According to DD-PBE0 on HSE06 geometries, a substitutional gold atom in Si (silicon) (charge 0, spin 1/2, about C1 symmetry, nucleus: Si with 3 Si at 2.30 to 2.36 Å and 1 Au at 2.38 Å, 3.95 Å from the atom with the most spin) (remark: not the lowest state that a search found; the ground state is unsure; rough, as it's sensitive to the k-mesh; the isotropic part lacks core polarization) has a Fermi-contact hyperfine coupling a for silicon-29 of -3.32 MHz and a ²⁹Si anisotropic HFCC A_aniso (A∥ = A_iso + 2A_aniso) of -3.56 MHz.